Calculated properties

Task: estimate the PBEsol result for Si: the Si(001) surface with 4 Ge added, structure f9ba50.
Answer: relative energy (starting structure = 0) -2.64 eV

Q: What does PBEsol give for HfO2: monoclinic HfO2 with 2 Ti and 2 H added, and 2 Hf removed, structure fd8f3c?
A: The relative energy (starting structure = 0) is -1.27 eV.